{"compound": "monoclinic tin(II) iodide", "space_group": "No. 12", "method": "r2SCAN+rVV10", "exfoliation energy without relaxing the layer [meV/Å²]": 24.9, "layer spacing in the crystal [Å]": 5.86, "shortest contact between layers [Å]": 3.72}
{"compound": "In2Se2S", "space_group": "I41md", "system": "Se vacancy", "method": "hybrid DFT (HSE06)", "remark": "further charges may be stable", "transition level above valence band (+2/0) [eV]": 0.84, "transition level below conduction band (+2/0) [eV]": 1.51, "transition level above valence band (0/-2) [eV]": 2.16, "transition level below conduction band (0/-2) [eV]": 0.19}
{"compound": "orthorhombic BrClZn", "space_group": "No. 25", "method": "r2SCAN+rVV10", "formation energy [eV per atom]": -1.21}
{"compound": "triclinic C9H7BrCuN3O2(103) surface", "space_group": "No. 2", "system": "terminated by 2 H over CuH, from the bulk band edges", "method": "r2SCAN+rVV10", "electron affinity [eV]": 3.30}